DFT results

Compound; Space group; Case; Theory; Result
CrMo2Mn6Si3; C2/m; -; HISS; DOS within ~0.4 eV of EF 0.108 states/eV per atom
ordered SnSe1.5Te0.5; P-6m2; on the lattice of Ti2Se3Te; DFT-PBEsol; DOS within ~0.4 eV of EF 0.508 states/eV per atom
Al2NbW5; Cmmm; -; hybrid DFT (HSE06); DOS within ~0.4 eV of EF 0.475 states/eV per atom
Sc3Ti3FeBiSb; P-62c; -; MVS; "DOS within ~0.4 eV of EF 0.590 states/eV per atom; spin polarisation near the Fermi level 43.72 %; maximum local spin moment 2.463 Bohr magnetons"
Y8C2BiPb3; Amm2; -0.8% biaxial strain in the (001) plane; DFT (r2SCAN); "DOS within ~0.4 eV of EF 0.451 states/eV per atom; E(ε) − E(0) 1.758 meV atom⁻¹; average in-plane stress (tensile positive) -1.346 GPa"
In3HfRh8; P3m1; -; r2SCAN+SOC; DOS within ~0.4 eV of EF 0.838 states/eV per atom
Ba3CaRu2Se9; P-3m1; -; SCAN; DOS within ~0.4 eV of EF 0.800 states/eV per atom
HfRuGe; Pnma; -1% biaxial strain in the (100) plane; optB88-vdW; DOS within ~0.4 eV of EF 0.454 states/eV per atom
V5Ge3; P63/mcm; -2% uniaxial strain along [1-100]; DFT-PBEsol; "DOS within ~0.4 eV of EF 0.948 states/eV per atom; spin polarisation near the Fermi level 2.19 %; maximum local spin moment 0.387 Bohr magnetons; E(ε) − E(0) 2.430 meV atom⁻¹; uniaxial stress (tension positive) -3.764 GPa"
RhCu4Al7; Cmm2; at 16 GPa; DFT (r2SCAN); DOS within ~0.4 eV of EF 0.284 states/eV per atom
Hf3PtS4Te4; P2/m; +3% biaxial strain in the (100) plane; rev-vdW-DF2; "DOS within ~0.4 eV of EF 0.309 states/eV per atom; E(ε) − E(0) 14.18 meV atom⁻¹; average in-plane stress (tensile positive) 2.905 GPa"
W2VSnS8; Imm2; -2.25% biaxial strain in the (010) plane, other dimensions held; r2SCAN+D3(BJ); "DOS within ~0.4 eV of EF 0.204 states/eV per atom; spin polarisation near the Fermi level 32.82 %; maximum local spin moment 1.252 Bohr magnetons; E(ε) − E(0) 15.02 meV atom⁻¹; average in-plane stress (tensile positive) -5.886 GPa"